Calculated properties

cubic Ta₆IrRh [Pm-3] (on the lattice of Mo6IrRh) was studied in r2SCAN+SOC, where its N(E) within ~0.2 eV of EF equals 0.439 states/eV per atom. Within rev-vdW-DF2, 1T-NbSe2 [P-3m1] (+4.5% shear strain between [0001] and [11-20]) is found to have a N(E) within ~0.2 eV of EF of 0.581 states/eV per atom, an average band velocity magnitude at EF of 4.799 10⁵ m/s, an E_strain of 2.709 meV per atom and a shear stress component of 0.882 GPa.